Computed values

[rev-vdW-DF2] Hf₂N₄NbTi in P3m1 (remark: doubtful: it includes the strain energy of another functional's geometry): ΔE_f = -1.83 eV atom⁻¹
[SevenNet-0 (machine-learned potential)] Lu₆S₁₂W in R3̄: ΔE_f = -1.65 eV atom⁻¹
[HSE06+D3(BJ)] Cu2VTe3S in Cm: ΔE_f = -0.21 eV atom⁻¹
[MS-PBEl] AgAl₃AuSr in P6₃/mmc: ΔE_f = -0.46 eV atom⁻¹